Computed values

## FeMnTi6 (I4/mmm, No. 139)
r2SCAN results
stiffness matrix element C11: 203 GPa
stiffness matrix element C12: 134 GPa
stiffness matrix element C13: 84.7 GPa
stiffness matrix element C33: 180 GPa
stiffness matrix element C44: 53.9 GPa
stiffness matrix element C66: 107 GPa